DFT results

When a recoiling As atom in InGaAs2 (CuAu-ordered zinc blende structure, bonded to 2 Ga and 2 In, 144-atom cell at 0 K, kicked about 3° off [111], 70° from pointing at a bonded neighbour, on a line that passes 2.2 Å from the As atom 3.3 Å ahead, one trajectory after a recoil of 9.95 eV) is calculated with PBEsol on r²SCAN geometries (remark: not checked against measurements), the stored defect energy after relaxation is 4.67 eV.

When Sn migration by the vacancy mechanism in TiSi2 [Cmcm] (on Si's site, paired with a vacancy of Si, axes a < c < b) is calculated with PBEsol on r²SCAN geometries (remark: the same calculation in r2SCAN missed its lab check), the Q at fixed vacancy concentration is 0.41 eV.

When a substitutional K impurity at the In site in ordered In0.5Al0.5P [P-4m2] is calculated with r²SCAN with HSE06 band edges (remark: a further charge may be stable), the maximum stable charge state is 1 e and the lowest stable charge state is -2 e.

We ran HSE06 on r²SCAN geometries on a hydroxyl's O at an O vacancy holding two H (charge +2) in amorphous multicomponent oxide with In, Ga and Zn cations in a mole ratio of 1:3:2 (remark: such values missed their lab check; a learned potential made the glass; some sites include a lasting rearrangement of the glass) and found that its absolute value of C_Q(¹⁷O), averaged over 8 sites is 6.40 MHz, its 8-site minimum of the magnitude of C_Q = eQV_zz/h for O-17 is 3.54 MHz, its maximum magnitude of the ¹⁷O quadrupolar coupling constant C_Q over 8 sites is 7.89 MHz and its ¹⁷O NQCC (C_Q) magnitude scatter (1σ, N = 8 sites) is 1.33 MHz.

We ran r2SCAN meta-GGA on scandium trialuminide (Al3Sc) [Pm-3m] (AuCu₃-type structure, shear strain on (110) in [001], with all other stresses allowed to relax) (remark: past the first instability in r2SCAN) and found that its stiffness of the softest long-wavelength acoustic mode at a shear strain of 24.5% is 9.1 GPa, its stiffness of the softest long-wavelength acoustic mode at a shear strain of 28% is 6.0 GPa and its stiffness of the softest long-wavelength acoustic mode at a shear strain of 31.5% is 2.8 GPa.

We ran LAK ΔSCF on r²SCAN geometries on a Ga atom (neighbours O at 1.85, 1.87 and 1.91 Å; H at 1.54 Å; nearest metal Ga at 3.02 Å; 1.54 Å from the defect) at interstitial H (charge -1; as H on metal; nearest metals Ga at 1.5 Å, Ga at 2.2 Å, Ga at 2.7 Å, Ga at 2.8 Å and Ga at 2.9 Å) in amorphous Ga2O3 (remark: not checked against measurements; a learned potential made the glass; usually not the lowest form at this charge; without the cell's charged background, about 0.2 eV higher per unit of positive charge) and found that its Ga 2p core-level binding energy shift relative to the Ga average in the defect-free film is -0.30 eV.

We ran r²SCAN+rVV10 on a shorted Hf0.5Zr0.5O2-based FeCAP (Pca21 phase, (111) orientation) with Pt(111) electrodes (6 cation planes thick, ordered alloy, fcc Pt strained to fit the film, abrupt single-domain model, polarization counted from cubic fluorite, with 1/2 O removed and 1/2 N added for each outermost cation at its top interface, polarized toward the top interface, at the interface that the polarization points away from) (remark: not checked against measurements; an electrode reconstructed) and found that its interfacial Zr–Pt contact density (Zr in the film, Pt in the electrode) is 11.0 per nm², its shortest distance from a film zirconium atom to an electrode platinum atom is 3.09 angstrom and its average Zr(film)–Pt(electrode) bond length is 3.40 angstrom.

We ran optB88-vdW//rev-vdW-DF2 on cleavage of Al(C2H5)I2* into Al(C2H5)I* + I* on a D0₂₃ ZrAl3(110) slab terminated by Al (remark: this method puts whole depositions too far uphill) and found that its energy change of the surface reaction, each species adsorbed on its own is -0.22 eV.

We ran ωB97M-V//r²SCAN+rVV10 on SiMe3Cl adsorbed on fluorinated wurtzite ZnO(0001), with 5.6 bridging F per nm² (coverage 0.92 per nm², reacted: split into SiC3H9F (with F from the surface, unbound) and Cl (on Zn), 1 Si-Cl bond opened) (remark: not checked against measurements; the slab has an unscreened polarization field; other products may be lower) and found that its reactive chemisorption energy, gas-phase reference (negative = exothermic) is -1.99 eV.

When an In atom (with a share of the trapped electrons; neighbours O at 2.02, 2.06, 2.13 and 2.14 Å; nearest metal In at 3.05 Å; 3.73 Å from the defect) at an O vacancy (charge 0; the missing O was bonded to 3 In and 1 Zn; nearest metals In at 1.6 Å, Zn at 1.8 Å, In at 2.0 Å, In at 2.9 Å and In at 3.7 Å) in amorphous In-Zn mixed oxide with a molar In-to-Zn ratio of 2:1 is calculated with r2SCAN meta-GGA (remark: such values missed their lab check, which had only other elements; a learned potential made the glass; includes a lasting rearrangement of the glass), the ¹¹⁵In quadrupole coupling C_Q (eQV_zz/h) is -288 MHz and the ηQ is 0.79.

We ran r2SCAN meta-GGA on an O atom (bonded to 2 In and 2 Zn; 3.90 Å from the defect) at interstitial H (charge +1; as a hydroxyl; nearest metals Ga at 2.4 Å, Zn at 2.7 Å, In at 2.7 Å, Ga at 2.8 Å and In at 3.2 Å) in amorphous multicomponent oxide with In, Ga and Zn cations in a mole ratio of 3:2:1 (remark: not checked against measurements; a learned potential made the glass; without the cell's charged background, about 0.2 eV higher per unit of positive charge; with the core hole its sign may differ) and found that its initial-state ΔBE(O 1s) vs. the O mean in the defect-free film is 0.18 eV and its O 1s binding energy shift in the initial-state approximation, relative to the same atom without the defect is 0.14 eV.

We ran r²SCAN with semicore states on a Ga atom (bonded to 5 O at 1.81 to 2.02 Å) in amorphous multicomponent oxide with In, Ga and Zn cations in a mole ratio of 2:3:1 (quenched, defect-free, sample ID 3) (remark: such values missed their lab check; a learned potential made the glass) and found that its ⁷¹Ga quadrupolar coupling constant C_Q is -13.4 MHz.